Task: estimate the r2SCAN+rVV10 shifted to the HSE06 gap result for RbHgAsCl6 in P312.
Answer: refractive index at long wavelengths 1.92, electronic permittivity 3.69, refractive index at 589 nm 1.99, birefringence at long wavelengths 0.030, birefringence at 589 nm 0.037 and Abbe number 18

Q: What does r²SCAN give for orthorhombic La3ScSn2 in Immm?
A: The reflectance (450 nm) is 43 %, the reflectance (550 nm) is 45 %, the reflectance (633 nm) is 50 % and the reflectance (650 nm) is 50 %.

Q: What does r2SCAN+U give for orthorhombic BO5V3 in P21212?
A: The formation energy is -2.47 eV/atom.

Task: estimate the r²SCAN result for tetragonal Pt4Sr2YZn3 in P-4m2.
Answer: interband ε2 (0.5 eV) 53, interband ε2 (0.75 eV) 36, interband ε2 (1 eV) 26, interband ε2 (1.25 eV) 24, interband ε2 (1.5 eV) 25 and interband ε2 (2 eV) 16